Calculated properties

We ran PBEsol+D3(BJ) on a two-dimensional structure of SnSSe [C2/m] (2 layers thick) and found that its electron affinity χ is 5.39 eV. We ran PBEsol on TiSnO4 [P63mc] and found that its average high-frequency dielectric constant is 2.586. When a neutral vacancy on the N sublattice (V<sub>N</sub>) (next to 1 Si) in Sn<sub>3</sub>Si<sub>3</sub>N<sub>8</sub> [P-6] (supercell size: 28 atoms, reference: pure elements) is calculated with MACE-MPA-0 (machine-learned potential) (remark: doubtful: the cell's symmetry or starting geometry may have kept it from a lower structure), the formation enthalpy is 0.76 eV. We ran PBE on the (11-20) surface of InAl<sub>2</sub>As<sub>3</sub> [P3m1] (8.2 Å thick film) and found that its electron affinity χ is 4.07 eV.